compound  space group  case  theory  result
Nd2 Pr3 Te6  C2/m  -  DFT (r2SCAN)  smallest principal value of ħω_p 3.41 eV; ratio of the two largest principal plasma energies (smaller/larger) 0.88; α_sol (flat surface) 61 %; visible light transmission (VLT) at 10 nm film thickness 70 %; localized surface plasmon resonance quality factor −ε1/ε2 at 633 nm 0.00; R at 633 nm 16 %
ordered Ga₀.₅Al₀.₅As₀.₅P₀.₅  R3m  -  strained cells' stresses (r2SCAN+rVV10)  AMSET input longitudinal modulus 149 GPa
wurtzite-derived Zn₂PN₃  -  -  Boltzmann equation in r2SCAN  wave-like tunneling fraction of the lattice thermal conductivity at room temperature from the Boltzmann transport equation with r2SCAN 0.64 %; κL,max/κL,min at room temperature (r2SCAN, BTE) 1.26; minimum principal component of κph(300 K) from the BTE at the r²SCAN level 26.75 W/(m·K); r2SCAN BTE mode-averaged phonon linewidth normalized by frequency at room temperature 1.06 %; Tr(κL)/3 (r2SCAN, T = 300 K) 30.0 W/(m·K)
(011̄2) PdCrO₂ delafossite surface  -  -  DFT (r2SCAN)  surface energy per unit area 1.3 J/m^2
O5 Ti2 V1  C2/c  -  Boltzmann equation in r2SCAN  wave-like tunneling fraction of the lattice thermal conductivity at room temperature from the Boltzmann transport equation with r2SCAN 6.13 %; r2SCAN BTE mode-averaged phonon linewidth normalized by frequency at room temperature 1.96 %
Na2AuSb  Cmcm  temperature: 600, bands: hse06  Boltzmann transport with scattering in proportion to the density of states (r2SCAN's bands fitted to HSE06's, with spin-orbit coupling)  thermopower of the undoped material at 600 K with DOS-proportional scattering -315 μV K⁻¹
Be3 Co4 V1  R3̄m  -  DFT (r2SCAN)  formation enthalpy -0.2 eV/atom
AlAsO3  R-3  -  r2SCAN+rVV10  formation enthalpy -2.3 eV/atom
Au6 Cu1 Mg5  Immm  -  DFT (r2SCAN)  magnetic moment 0.0 μB/atom
ordered Mg₀.₅Cd₀.₅Te₀.₇₅Se₀.₂₅  P4̄m2  -  r2SCAN+rVV10  pressure coefficient of the mean refractive index -0.04 10⁻³ per GPa; stress-optical constant C_max 34.5 per TPa; highest AO figure of merit for longitudinal acoustic waves 6.12 10⁻¹⁵ s³/kg; largest Brillouin scattering figure of merit n⁷p²/ρv 45.3 10⁻⁹ m² s/kg
γ-Mg₂GeO₄  -  -  strained cells' levels (r2SCAN, without spin-orbit coupling)  valence-band deformation potential 1.8 eV
C1 Hf4 N3  R3̄m  -  DFT (PBEsol)  e-ph-limited resistivity at room temperature, minimised over current direction 11.88 μΩ cm; electrical resistivity anisotropy ratio (max/min) 1.31; electron-phonon resistivity at 77 K in the Ziman approximation 1.49 μΩ cm; phonon-limited (1/ρ)(dρ/dT) at room temperature 0.432 % per K; Drude relaxation time at room temperature 7.0 fs; plasma frequency (PBEsol) 7.37 eV